Within HSE06 on r²SCAN geometries, an O atom (bonded to 1 In and 2 Ga; 3.89 Å from the defect) at interstitial H (charge -1; as a hydroxyl; nearest metals Zn at 2.3 Å, Ga at 2.3 Å, Ga at 2.5 Å, Ga at 2.6 Å and Zn at 2.9 Å) in amorphous InGaZnO4 (remark: such values missed their lab check; a learned potential made the glass; it may ionize in a larger cell; metals trap two of the electrons, and in HSE06 such forms are almost never as stable as charge +1) is found to have a ¹⁷O C_Q of 4.80 MHz.